Q: What does RPBE//r²SCAN+rVV10 give for the etch step *WCl3 + *Cl → WCl4(g) (the W is an adatom, and takes Cl from the terrace) on W(110) at a terrace loading of 5.3 Cl/nm² (surface area of 1.13 nm² per cell) (remark: not checked against measurements)?
A: The reaction energy to the adsorbed products, before desorption is 0.53 eV.

Task: estimate the transition-state theory on optB88-vdW//r²SCAN+rVV10 result for the reaction Ta(NMe2)5 → C10H29N5Ta* + H* (by C-H scission; Ta(NMe2)5 = pentakis(dimethylamido)tantalum) at a full inhibitor layer of acetylacetone (enol) (bound by Hacac → C5H7O2* + ½ H2; 2.5 per nm²), less one molecule per cell, on Ru(0001) (clean surface) (supercell area 1.57 nm², p_gas = 10 Pa) (remark: not checked against measurements; with estimated vibrations).
Answer: log10 of the rate constant from the adsorbed state in s⁻¹ at 250 °C 2.4